First-principles data

tetragonal Mn2CaSi2N in I4/mmm was studied in DFT-PBEsol (remark: not the ground state), where its bulk modulus K equals 143 GPa. tetragonal AgCa2Sr in P4mm was studied in DFT-PBEsol, where its bulk modulus K equals 22 GPa. Within DFT-HSE06, tetragonal Ga4Co3Ti in P4/mmm is found to have a bulk modulus K of 174 GPa. Within DFT-r2SCAN, orthorhombic W3Nb in Immm is found to have a bulk modulus K of 281 GPa. Within DFT-PBEsol, orthorhombic Al5P3Se3 in Pmm2 is found to have a bulk modulus K of 57 GPa. Within PET-OMAD-S (machine-learned potential), orthorhombic ordered Ta0.25Nb0.75Ru in Imm2 is found to have a bulk modulus K of 241 GPa. tetragonal Ga3Ni2Pt in P4/mmm was studied in PET-OMat-S (machine-learned potential), where its bulk modulus K equals 151 GPa. Within DFT-PBEsol, cubic LuLiRb2F6 in Fm-3m is found to have a bulk modulus K of 43 GPa.